Calculated properties

- Na₆SbPS₈ (P4̄): GGA-PBE bulk modulus 22 GPa
- AlP (aluminum phosphide), (110) thin film, ~8 Å thick, outermost P replaced by As: r2SCAN+D4 ionization energy 5.76 eV
- thallium yttrium sulfide TlYS₂ (R3̄m), (112̄0) facet, 5.9-Å-thick slab: r²SCAN mean nearest-neighbour distance 2.773 Å, film thickness measured between the outermost atomic centers 4.207 Å, minimum interatomic distance 2.591 Å
- potassium tin lead iodide K₈SnPbI₁₂ (P2/m): LAK calculated band gap 3.00 eV
- Nb₃AlCN₃ (Pmm2): r²SCAN unit-cell edge length a 3.046 Å, b-axis lattice constant 4.358 Å, unit-cell parameter c 6.258 Å, mass density 7.190 g cm⁻³, mean nearest-neighbour distance 2.122 Å, mean separation ⟨d⟩ between niobium and its 6 closest neighbors 2.213 Å
- Ta2Te (P4/nmm): rev-vdW-DF2 N(E) within ~0.2 eV of E_F 0.689 states/eV per atom
- lithium lanthanum silicide LiLa₅Si₄ (Amm2): GGA-PBEsol mass density 5.098 g cm⁻³, mean nearest-neighbour distance 2.776 Å, unit-cell edge length a 4.428 Å, b-axis lattice constant 10.52 Å, unit-cell parameter c 11.38 Å, mean separation ⟨d⟩ between lanthanum and its 4 closest neighbors 3.131 Å
- InS (indium monosulfide) (P6₃/mmc), nanosheet, 1 layer thick: rev-vdW-DF2 ionization energy 6.58 eV